the reaction SiH2I2* → SiHI2* + H* on Ni/Si-terminated NiSi(111) precovered with 1.3 iPr-amd per nm², 1.54 nm² cell, iPr-amd: N,N'-diisopropylacetamidinate | optB88-vdW//rev-vdW-DF2 (remark: the same calculation in rev-vdW-DF2 missed its lab check on clean surfaces' barriers) | reverse activation barrier from the separately adsorbed products 1.31 eV
the reaction HCOOH* → CHOH* + O* on Ru(0001) precovered with 1.3 chd per nm², 1.59 nm² cell, chd: 1,3-cyclohexadiene | RPBE//rev-vdW-DF2 (remark: an adsorbed state may be short-lived; the search may have missed a lower arrangement of the layer) | reverse activation barrier from the separately adsorbed products 1.15 eV